CH2C(O)CHCCHC/Rh(111) adsorption system; rev-vdW-DF2; shortest adsorbate-to-substrate C–Rh bond distance 1.95 Å; shortest adsorbate-to-substrate O–Rh bond distance 2.04 Å; longest C-C bond length in the adsorbate 1.47 Å; d_C–O of the adsorbed species 1.31 Å